Simulation summary

With transition-state theory on optB88-vdW//r2SCAN+rVV10, we obtain for the reaction MoOF3* + H2 → MoHF3(OH)* on amorphous Al2O3 with 7.2 OH per nm², carrying the product of O-H* + MoOF4 → O-MoOF3* + HF (1.11 nm² cell, gas at 10 Pa) (remark: not checked against measurements; a lower path may exist; one patch of a glass that a learned potential made; the slab has a lower form; with estimated vibrations) a lg(k/s⁻¹) for the reaction starting from the adsorbed state, 250 °C of -10.2.

With transition-state theory on optB88-vdW//r2SCAN+rVV10, we obtain for the reaction RuCpEt(CO)2 → Ru(C5H5)Et(CO)* + CO* (RuCpEt(CO)2 = dicarbonyl(cyclopentadienyl)(ethyl)ruthenium) at a full inhibitor layer of aniline (bound by aniline → C6H6N* + ½ H2; 4.5 per nm²), less one molecule per cell, on bare TiN(100) (1.78 nm² cell, gas at 10 Pa) (remark: not checked against measurements; from a constrained structure, not a true saddle; with estimated vibrations) a lg(k/s⁻¹) for the reaction starting from the adsorbed state, 250 °C of -7.8.

With transition-state theory on rev-vdW-DF2//r2SCAN+rVV10, we obtain for the reaction O-H* + Hf(NMe2)4 → O-Hf(NMe2)3* + HNMe2 (Hf(NMe2)4 = tetrakis(dimethylamido)hafnium) at a full inhibitor layer of octylphosphonic acid (bound by OctPO3H2 + OH* → PC8H17O3* + H* + H2O; 5.0 per nm²) on a-HfO2 with a surface OH coverage of 6.7 per nm² (1.19 nm² cell, gas at 10 Pa) (remark: not checked against measurements; from a constrained structure, not a true saddle; one patch of a glass that a learned potential made; the reference layer relaxed to a lower form; with estimated vibrations) a lg(k/s⁻¹) for the reaction starting from the adsorbed state, 250 °C of -146.6.

With transition-state theory on HSE06-D3(BJ)//r2SCAN+rVV10, we obtain for the reaction [C5H4N]H* + MoO2Cl2 → [C5H4N]MoO2Cl* + HCl at a full inhibitor layer of pyridine (bound by pyridine → C5H4N* + H*; 2.0 per nm²) on amorphous MoO3, OH coverage 4.1 nm⁻² (native MoOx model) (1.46 nm² cell, gas at 10 Pa) (remark: not checked against measurements; a structure isn't fully relaxed; from a constrained structure, not a true saddle; its electronic state is in doubt; one patch of a glass that a learned potential made; with estimated vibrations) a lg(k/s⁻¹) for the reaction starting from the adsorbed state, 400 °C of 3.6.

With transition-state theory on optB88-vdW//r2SCAN+rVV10, we obtain for the reaction O-[C6H15Si]* + HfCl4 → O-HfCl3* + [C6H15Si]Cl at a full inhibitor layer of (tert-butyl)(dimethylamino)dimethylsilane (bound by SiMe2(tBu)(NMe2) + H* → SiC6H15* + C2H7N; 2.1 per nm²) on amorphous SiO2 with 4.1 OH per nm² (1.45 nm² cell, gas at 10 Pa) (remark: not checked against measurements; one patch of a glass that a learned potential made; the slab has a lower form; with estimated vibrations) a lg(k/s⁻¹) for the reaction starting from the adsorbed state, 250 °C of -10.3.

Calculations on the reaction Ru(EtCp)2 → Ru(EtCp)* + EtCp* (Ru(EtCp)2 = bis(ethylcyclopentadienyl)ruthenium) at a full inhibitor layer of 1,3-diisopropylimidazol-2-ylidene (bound by IiPr → IiPr*; 1.3 per nm²) on clean Cu(111) (1.48 nm² cell, gas at 10 Pa) with transition-state theory on optB88-vdW//r2SCAN+rVV10 (remark: not checked against measurements; with estimated vibrations) yield a lg(k/s⁻¹) for the reaction starting from the adsorbed state, 250 °C of -14.2.

Calculations on the reaction Mo(CO)6 → MoC6O6(NH2)* (in which the surface's Si-N bond parts, with what it took from the surface in brackets) at a full inhibitor layer of octylphosphonic acid (bound by OctPO3H2 + NH2* → PC8H18O3* + NH3; 4.3 per nm²) on amorphous Si3N4 surface with 4.3 NH2 nm⁻² and 4.3 NH nm⁻² (1.16 nm² cell, gas at 10 Pa) with transition-state theory on optB88-vdW//r2SCAN+rVV10 (remark: not checked against measurements; from a constrained structure, not a true saddle; its edge-sharing tetrahedra may be unusually reactive; one patch of a glass that a learned potential made; other bonds change too; the slab has a lower form; with estimated vibrations) yield a lg(k/s⁻¹) for the reaction starting from the adsorbed state, 250 °C of -70.0.

Calculations on the reaction Mo(NMe2)4 → Mo(NMe2)3* + NMe2* (Mo(NMe2)4 = tetrakis(dimethylamido)molybdenum) at a full inhibitor layer of aniline (bound by aniline → C6H6N* + ½ H2; 2.7 per nm²) on clean W(110) (1.48 nm² cell, gas at 10 Pa) with transition-state theory on optB88-vdW//r2SCAN+rVV10 (remark: not checked against measurements; from a constrained structure, not a true saddle; its electronic state is in doubt; with estimated vibrations) yield a lg(k/s⁻¹) for the reaction starting from the adsorbed state, 250 °C of -31.3.